First-principles data

When a Si dangling bond (backed by two Si and one O) near the interface of HfO2/SiO2 on Si(001) (0.6 Å into the Si from interface 1, the upper (001) face of Si against SiO2, total charge 0, reaction: Si• + NH3 → Si-NH2 + H) is calculated with r2SCAN + harmonic transition-state theory (remark: one path at one site in one model; the bonds that change differ from those named; the released atom ends up bonded, not free; may include a change elsewhere in the stack; the products have a lower arrangement; only H's modes are counted; no tunnelling; not checked against measurements), the reverse H/D kinetic isotope effect at 125 °C is 2.6 and the reverse H/D kinetic isotope effect at 400 °C is 1.9.
We ran r2SCAN + harmonic transition-state theory on V_N defect in the interface region of Si3N4 on Si(001) (0.3 Å into the amorphous Si3N4 from interface 1, total charge +1, reaction: among the atoms of the N vacancy + H2, a step that breaks H-H and forms Si-H, Si-N and Si-H) (remark: one path at one site in one model; a more direct path may be much lower; only H's modes are counted; no tunnelling; not checked against measurements) and found that its reverse H/D kinetic isotope effect at 125 °C is 1.8 and its reverse H/D kinetic isotope effect at 400 °C is 1.4.
When an As3≡Ga• dangling bond near the HfO2/GaAs(110) interface (1.0 Å into the GaAs from interface 1, the upper (110) face of GaAs against HfO2, total charge 0, reaction: Ga• + H2 → Ga-H + H) is calculated with r2SCAN + harmonic transition-state theory (remark: one path at one site in one model; the H2 is bound to the site; the released atom ends up bonded, not free; the products have a lower arrangement; only H's modes are counted; no tunnelling; not checked against measurements), the reverse H/D kinetic isotope effect at 125 °C is 2.1 and the reverse H/D kinetic isotope effect at 400 °C is 1.7.
When regular gallium-oxygen bond near the interface of amorphous Al2O3 on amorphous InGa3Zn2O8 (0.9 Å into the amorphous InGa3Zn2O8 from interface 2, total charge 0, reaction: Ga-O + H2O → Ga-OH + H-O) is calculated with r2SCAN + harmonic transition-state theory (remark: one path at one site in one model; only H's modes are counted, with one too many at the saddle; no tunnelling; not checked against measurements), the reverse H/D kinetic isotope effect at 125 °C is 1.5 and the reverse H/D kinetic isotope effect at 400 °C is 1.2.